Calculated properties

[CCSD(T)//ωB97X-D3(BJ)] gas-phase dissociative ionization e⁻ + Si(iPr)Cl2 → SiCl2 + iPr⁺ + 2 e⁻ (remark: not checked against measurements): 0 K thermochemical limit for the reaction = 9.18 eV
[r2SCAN ΔSCF] amorphous Ga-Zn mixed oxide with a molar Ga-to-Zn ratio of 1:5, O atom (neighbours Zn at 1.93 Å (which has 4 O), Zn at 1.94 Å (4 O), Zn at 1.96 Å (4 O), Zn at 2.06 Å (5 O); 3.55 Å from the defect) at an O vacancy (charge 0; the missing O was bonded to 4 Zn; nearest metals Zn at 1.5 Å, Zn at 1.6 Å, Zn at 2.3 Å, Zn at 2.4 Å and Zn at 3.6 Å) (remark: not checked against measurements; a learned potential made the glass): O 1s core-level binding energy shift relative to the O average in the defect-free film = -0.47 eV
[r2SCAN meta-GGA] amorphous InGaZnO4 cooled from the melt at 3 K/ps, In atom (bonded to 6 O; 3.92 Å from the defect) at an O vacancy holding one H (charge -1; as H on metal; the missing O was bonded to 2 In and 1 Zn; nearest metals In at 1.8 Å, In at 1.8 Å, Zn at 2.0 Å, Ga at 3.0 Å and Ga at 3.4 Å) (remark: such values missed their lab check, which had only other elements; a learned potential made the glass; metals trap two of the electrons, and in HSE06 such forms are almost never as stable as charge +1; the sign means little, as η is near 1): indium-115 quadrupolar coupling C_Q = -137 MHz, quadrupolar asymmetry parameter ηQ = 0.91
[r2SCAN+rVV10] HfO2 in space group Pca2₁ (No. 29), (111) film at 0% biaxial strain (remark: not checked against measurements): lattice constant a = 5.231 angstrom, b-axis lattice constant = 5.018 angstrom, lattice constant c = 5.043 angstrom